Computed values

clean Rh(111), surface Rh atom (bonded to 2 H and 9 Rh; 0.1 Å above the adsorbate-free surface's top heavy atom; one of 2 alike) beside reacted Si2H6 (split into H2Si2 (on Rh) and 4 × H (on Rh)), θ = 1.01 nm⁻² by r²SCAN ΔSCF on r²SCAN+rVV10 geometries (remark: its lab check passed, but had no case like this; other products may be lower) -> E_B(Rh 3d5/2) (E_F = 0, calibrated to one experimental line) 306.84 eV, XPS chemical shift of Rh 3d5/2 from the substrate component -0.38 eV, initial-state Rh 3d5/2 chemical shift referenced to the substrate signal -0.44 eV, final-state (screening) contribution to the Rh 3d5/2 binding energy shift from the substrate line 0.06 eV